First-principles data

With G₀W₀@r2SCAN + r2SCAN relaxation energies, we obtain for substitutional sulfur on the oxygen site in HZO [P2₁] (ordered alloy, lattice site 2a, coordination shell Zr ×2, Hf ×1, O ×1 at avg. 2.21 Å) (remark: an unsure finite-size correction; the host's gap may be too narrow; not converged with the cell's size; not checked against measurements) a transition level above valence band (+4/+2) of 1.24 eV.
Calculations on tin on the boron site in freestanding monolayer h-BN with r2SCAN+rVV10 + SOC (remark: such values missed their lab check) yield a transition level above valence band (0/-1) of 2.01 eV and a transition level relative to the vacuum level (0/-1) of -4.03 eV.
Calculations on substitutional copper on the hafnium site in baddeleyite-type hafnium oxide (lowest-energy configuration for each charge state) with hybrid DFT (HSE06) (remark: not checked against measurements) yield a transition level above valence band (-2/-3) of 4.33 eV, a pressure coefficient of the transition level's height above the valence band (-2/-3) of 36 meV/GPa and a pressure coefficient of the transition level's depth below the conduction band (-2/-3) of -35 meV/GPa.
Calculations on Ni on La's site in hexagonal La2O3 [P-3m1] (in its lowest form at each charge) with DFT (r2SCAN) (remark: not checked against measurements) yield a transition level above valence band (-1/-2) of 2.74 eV, a pressure coefficient of the transition level's height above the valence band (-1/-2) of 35 meV/GPa and a pressure coefficient of the transition level's depth below the conduction band (-1/-2) of -33 meV/GPa.
Calculations on interstitial Mo in ZnTe [F-43m] with G₀W₀@r2SCAN + r2SCAN+rVV10 relaxation energies (remark: a lower state may be missing; spin-orbit coupling matters here, and is left out; less sure for a partly filled d or f shell; not converged with the cell's size; not checked against measurements) yield a transition level above valence band (+1/0) of 1.48 eV.
With hybrid DFT (HSE06), we obtain for Li on Ga's site next to a vacancy of N in wurtzite GaN [P63mc] (in its lowest form at each charge) (remark: its two charges lie on unlike sites or axes; not checked against measurements) a transition level above valence band (+1/-1) of 1.30 eV, a pressure coefficient of the transition level's height above the valence band (+1/-1) of -33 meV/GPa and a pressure coefficient of the transition level's depth below the conduction band (+1/-1) of 71 meV/GPa.
With r2SCAN with HSE06 band edges, we obtain for substitutional germanium on the lithium site in LiNbO3-type lithium tantalate (remark: the host's gap is unsure) a transition level above valence band (+3/+1) of 3.97 eV and a transition level below conduction band (+3/+1) of 1.47 eV.
With r2SCAN+rVV10 + SOC, we obtain for an adatom of Ni on free-standing monolayer GaS (remark: such values missed their lab check) a transition level above valence band (+2/+1) of -0.84 eV, a transition level below conduction band (+2/+1) of 3.65 eV, a transition level relative to the vacuum level (+2/+1) of -7.33 eV, a transition level above valence band (+1/0) of 0.29 eV, a transition level below conduction band (+1/0) of 2.51 eV and a transition level relative to the vacuum level (+1/0) of -6.20 eV.
With DD-RSH-CAM, we obtain for an interstitial molybdenum atom in rutile tin dioxide (remark: a lower state may be missing; less sure for a partly filled d or f shell; the host's gap may be too wide; this method missed its lab check) a transition level above valence band (+3/+2) of 3.63 eV and a transition level below conduction band (+3/+2) of 0.51 eV.
With hybrid DFT (HSE06), we obtain for substitutional magnesium on the aluminum site in α-alumina [R3̄c] (lowest-energy configuration for each charge state) (remark: not checked against measurements) a transition level above valence band (+1/0) of 0.28 eV, a pressure coefficient of the transition level's height above the valence band (+1/0) of -11 meV/GPa and a pressure coefficient of the transition level's depth below the conduction band (+1/0) of 62 meV/GPa.
With DD-r2SCAN, we obtain for Nb on Si's site in α-quartz SiO2 [P3221] (net spin 2 μB at charge -1 and 1 μB at charge -2) a transition level above valence band (-1/-2) of 9.51 eV and a transition level below conduction band (-1/-2) of 1.07 eV.
With G₀W₀@r2SCAN + r2SCAN relaxation energies, we obtain for substitutional scandium on the magnesium site in rutile magnesium fluoride (remark: less sure for a partly filled d or f shell; the host's gap may be too narrow; not converged with the cell's size; not checked against measurements) a transition level above valence band (+1/0) of 9.46 eV.
Calculations on Pd substituting for W in free-standing monolayer 2H-WS₂ with hybrid DFT (HSE06) (remark: an unsure charge correction; such values missed their lab check) yield a transition level above valence band (-1/-2) of 2.71 eV, a transition level below conduction band (-1/-2) of -0.35 eV and a transition level relative to the vacuum level (-1/-2) of -3.41 eV.
Calculations on an interstitial hydrogen atom in disilicon dinitride oxide [Cmc2₁] (M_tot = 1 μ_B at q = 0, M_tot = 0 μ_B at q = -1) with DD-r2SCAN (remark: one charge is never the lowest (negative U)) yield a transition level above valence band (0/-1) of 4.24 eV and a transition level below conduction band (0/-1) of 3.80 eV.
Calculations on substitutional iridium on the titanium site in anatase titanium dioxide with G₀W₀@r2SCAN + r2SCAN relaxation energies (remark: spin-orbit coupling matters here, and is left out; less sure for a partly filled d or f shell; an unsure finite-size correction; the carriers may be the host's own; a charge may not be stable; the host's gap is unsure; a doubtful quasiparticle; not converged with the cell's size; not checked against measurements) yield a transition level above valence band (+5/+4) of 0.03 eV.
With HISS, we obtain for Mg on Ga's site in β-Ga2O3 [C2/m] (on the Ga site with 6 O neighbours at a mean 2.00 Å, net spin 1 μB at charge 0 and 0 μB at charge -1) (remark: this level is far from its measurements; this method missed its lab check) a transition level above valence band (0/-1) of 1.43 eV and a transition level below conduction band (0/-1) of 3.96 eV. When Ga2O3 (β, C2/m) is measured, the defect level above the valence band is 1.05 eV (for Mg, acceptor, peak specific to Mg doping, approximate, PICTS).
With r2SCAN+rVV10 on r2SCAN geometries, we obtain for an additional Al atom in F-doped silica glass (SiOF) with 7% F (ensemble mean over amorphous models, lowest-energy site in each) (remark: not checked against measurements; the glass is a bond-switching model) a transition level above valence band (+3/+1) of 1.77 eV and a transition level above valence band (+1/0) of 3.97 eV.
Calculations on free-standing 1T-ZrSe₂ monolayer with Br at the Se site with r2SCAN+rVV10 (remark: a shallow level, mostly set by the cell's size; depends on the cell's size; such values missed their lab check) yield a transition level above valence band (+1/0) of 0.67 eV, a transition level below conduction band (+1/0) of 0.17 eV and a transition level relative to the vacuum level (+1/0) of -5.31 eV.
With DFT (r2SCAN), we obtain for substitutional antimony on the silicon site in β-silicon nitride [P6₃/m] (M_tot = 0 μ_B at q = +1, M_tot = 1 μ_B at q = 0) (remark: one charge is never the lowest (negative U); this method missed its lab check) a transition level above valence band (+1/0) of 2.69 eV and a transition level below conduction band (+1/0) of 2.30 eV.
Calculations on an interstitial scandium atom in diamond cubic silicon [Fd3̄m] (lowest-energy configuration for each charge state) with hybrid DFT (HSE06) yield a transition level above valence band (+3/+2) of 0.11 eV, a pressure coefficient of the transition level's height above the valence band (+3/+2) of -12 meV/GPa and a pressure coefficient of the transition level's depth below the conduction band (+3/+2) of -6 meV/GPa.
Calculations on substitutional sulfur on the oxygen site in IGZO [P2/m] (with an ordered cation distribution, O site with local environment 2 Ga + 2 Zn, mean neighbour distance 2.03 Å, net spin moment 1 μB when the charge is +1 and 0 μB when it is 0, in a metastable geometry when it is 0) with DFT (r2SCAN) (remark: one charge is never the lowest (negative U); this method missed its lab check) yield a transition level above valence band (+1/0) of 0.22 eV and a transition level below conduction band (+1/0) of 1.57 eV.
Calculations on substitutional chromium on the gallium site in gallium antimonide-I with DD-RSH-CAM (remark: an unsure finite-size correction; spin-orbit coupling matters here, and is left out; may be too deep; less sure for a partly filled d or f shell; a charge may not be stable; this method missed its lab check) yield a transition level above valence band (-1/-2) of 0.95 eV and a transition level below conduction band (-1/-2) of 0.07 eV.
With DFT (r2SCAN), we obtain for Ti on Al's site next to interstitial H in wurtzite AlN [P63mc] (in its lowest form at each charge) (remark: not checked against measurements) a transition level above valence band (0/-1) of 3.80 eV, a pressure coefficient of the transition level's height above the valence band (0/-1) of 17 meV/GPa and a pressure coefficient of the transition level's depth below the conduction band (0/-1) of 25 meV/GPa.
Calculations on substitutional bismuth on the tantalum site in B-tantalum pentoxide [C2/c] with DD-RSH-CAM (remark: spin-orbit coupling matters here, and is left out) yield a transition level above valence band (+1/0) of 1.51 eV, a transition level below conduction band (+1/0) of 4.15 eV, a transition level above valence band (0/-2) of 3.09 eV and a transition level below conduction band (0/-2) of 2.57 eV.